| Compound | System | Method | Remark | Free energy difference at 25 °C between the two points that fix the ωB97M-V barrier (upper minus lower) [kJ/mol] |
|---|---|---|---|---|
| aqueous Ge(SiH₃)(OH)₂-SiH₃ + HF₂⁻ reaction (Ge–Si cleavage, SiGe cluster model) | 1 further explicit water, etchant at 1 mol/L, associative path | B3LYP-D4/C-PCM | this method missed its lab check; rough, as its top isn't a saddle; with so few waters the separated reactants lie too high, so the etchant seems too reactive; ωB97M-V's barriers for Ge and SiGe are far above those from measured etch rates | 150.2 |
| H₂SO₄-induced splitting of SiF₃-OSi(OH)₃ (SiO₂ model cluster) at its Si–O bond under aqueous conditions | 3 additional explicit water molecules, 1 M preassociated etchant, associative pathway | B3LYP-D4/C-PCM | this method missed its lab check | 49.2 |
| the aqueous cleavage of the Sc-O bond of Sc(OH)F(H2O)-OSc(OH)2(H2O) (a cluster model of Sc2O3) by F⁻ | 3 further explicit waters, etchant at 1 mol/L, a path on which the metal first binds the new group | B3LYP-D4/C-PCM | this method missed its lab check; the metal has fewer neighbors than in many solids, so may react far more easily than its film; the metal may hold too few waters; ωB97M-V's barriers on metals are below measured ones; forms with a further bridge, which can be much lower, were left out | 50.1 |
| oxidative reaction of CH3C(O)OOH with the Si–H bond of Si(SiH₃)₃–H (a molecular model of silicon) in aqueous medium | one-step oxidation pathway at c_etchant = 1 M, model with 3 additional explicit H₂O | B3LYP-D4/C-PCM | this method missed its lab check; B3LYP-D4 and ωB97M-V disagree, so the saddle may be misplaced | 102.2 |
| NH₃-aided reaction of liquid water with Si(SiH₃)₃-Cl (a cluster model of silicon after a halogen etch) that breaks the Si-Cl bond | 3 extra explicit H2O, [etchant] = 1 M, associative pathway | B3LYP-D4/C-PCM | this method missed its lab check; rough, as its top isn't a saddle | 38.7 |
| the aqueous cleavage of the Hf-O bond of Hf(OH)3-OZr(OH)3 (a cluster model of doped or mixed HfO2) by acid hydrolysis with H3O⁺ | 3 further explicit waters, etchant at 1 mol/L, hydrolysis | B3LYP-D4/C-PCM | this method missed its lab check; the metal has fewer neighbors than in many solids, so may react far more easily than its film; the metal may hold too few waters; ωB97M-V's barriers on metals are below measured ones; forms with a further bridge, which can be much lower, were left out | 48.0 |
| ethylenediamine-promoted hydrolytic cleavage of the Si–N bond of SiF₃-N(SiH₃)₂ (a cluster representing silicon nitride) in water | 3 extra explicit H2O, [etchant] = 1 M, associative pathway | B3LYP-D4/C-PCM | this method missed its lab check; ωB97M-V's Si-N barriers are far below those from measured etch rates | 49.1 |
| NH₃-mediated hydrolytic cleavage of the silicon–hydrogen bond of Si(SiH₃)₃-H (a molecular model of silicon) in water | 3 extra explicit H2O, [etchant] = 1 M, associative pathway | B3LYP-D4/C-PCM | this method missed its lab check | 114.7 |
| aqueous cleavage of the Ge-Si bond of Ge(OSiH3)3-SiH3 (a cluster model of SiGe under its native oxide) by F⁻ | 3 extra explicit H2O, [etchant] = 1 M, associative pathway | B3LYP-D4/C-PCM | this method missed its lab check; B3LYP-D4 and ωB97M-V disagree, so the saddle may be misplaced; ωB97M-V's barriers for Ge and SiGe are far above those from measured etch rates | 192.6 |
| the aqueous cleavage of the Si-N bond of Si(OH)3-NHSiF3 (a cluster model of silicon nitride) by H3PO4 | 3 further explicit waters, etchant at 1 mol/L, associative path | B3LYP-D4/C-PCM | this method missed its lab check; ωB97M-V's Si-N barriers are far below those from measured etch rates | 64.3 |
| Si(OH)₃-SiH₃ + HO₂⁻ reaction in water (Si–Si bond oxidation, silicon cluster model) | reactants plus 2 explicit H2O, etchant conc. 1 M, multistep oxidative route | B3LYP-D4/C-PCM | this method missed its lab check | 35.9 |
| oxidation of the In–P bond in the InP cluster model In(OH)₂(H₂O)-PH₂ by HO₂⁻ in water | reactants plus 3 explicit H2O, etchant conc. 1 M, multistep oxidative route | B3LYP-D4/C-PCM | this method missed its lab check; B3LYP-D4 and ωB97M-V disagree, so the saddle may be misplaced; the metal has fewer neighbors than in many solids, so may react far more easily than its film; the metal may hold too few waters; ωB97M-V's barriers on metals are below measured ones | 85.0 |
| the aqueous cleavage of the Ge-Ge bond of GeH2(GeH3)-GeH3 (a cluster model of germanium) by OH⁻ with N(CH3)4⁺ | 3 further explicit waters, etchant at 1 mol/L, its parts already together, direct path with no adduct | B3LYP-D4/C-PCM | this method missed its lab check; ωB97M-V's barriers for Ge and SiGe are far above those from measured etch rates | 102.6 |
| Si-N cleavage reaction in silicon nitride wet etching by aqueous H₂PO₄⁻ (model cluster Si(OH)₃-N(SiH₃)₂) | 3 extra explicit H2O, [etchant] = 1 M, associative pathway | B3LYP-D4/C-PCM | this method missed its lab check; ωB97M-V's Si-N barriers are far below those from measured etch rates | 69.3 |
| the aqueous cleavage of the Si-Sn bond of Si(OH)3-SnH3 (a cluster model of SiGeSn) by OH⁻ | 3 further explicit waters, etchant at 1 mol/L, associative path | B3LYP-D4/C-PCM | this method missed its lab check | 63.5 |
| aqueous cleavage of the Si-Si bond of Si(SiH3)(CH3)(OH)-SiH3 (a cluster model of silicon with carbon) by F⁻ | 3 extra explicit H2O, [etchant] = 1 M, associative pathway | B3LYP-D4/C-PCM | this method missed its lab check | 82.3 |